First-principles data

When a surface O atom (bonded to 2 Si; 1.8 Å below the surface's top heavy atom; one of 7 alike) of α-quartz SiO2(0001) with 9.7 F per nm² is calculated with PBEsol ΔSCF on r²SCAN+rVV10 geometries (remark: its lab check passed, but had no case like this), the core-level O 1s binding energy (from the vacuum level, calibrated to one measured line) is 539.22 eV and the core-level O 1s binding-energy shift (relative to the substrate's own line) is 0.29 eV.